r2SCAN+rVV10//rev-vdW-DF2 run on loss of one H atom from adsorbed Mo(CH2CHCH2)4 to the Mo(110) surface, leaving Mo(CH2CHCH2)3(CH2CHCH)* and H*, at a CO precoverage of 9.1 per nm², 1.75 nm² cell (remark: the same calculation in rev-vdW-DF2 missed its lab check on clean surfaces' barriers; a lower path may have been missed) finished: E_a,app (from the gas-phase reactant) = -0.80 eV
r2SCAN+rVV10//rev-vdW-DF2 run on the reaction HCHO* → CH2* + O* on Ru(0001) precovered with 1.3 dmpd per nm², 1.59 nm² cell, dmpd: 2,4-dimethylpentadienyl (remark: the same calculation in rev-vdW-DF2 missed its lab check on clean surfaces' barriers; any barrier to entering the layer is left out) finished: E_a,app (from the gas-phase reactant) = -0.55 eV